Task: estimate the HSE06 result for CaSnO3 (R-3).
Answer: calculated minimum direct band gap 5.113 eV

Task: estimate the SCAN+rVV10 result for Mg2Cd2ZnSe5 (R3m).
Answer: calculated minimum direct band gap 0.935 eV